DFT results

bare MgO(100), surface Mg atom (bonded to 5 O; 2.2 Å below the adsorbate-free surface's top heavy atom) beside intact adsorbed SiCl4, coverage 0.71 per nm²; r2SCAN+rVV10 (remark: a bond of the surface opens); distance from Mg to its nearest bonded O neighbour: 2.03 Å; length of the longest magnesium–oxygen bond: 2.07 Å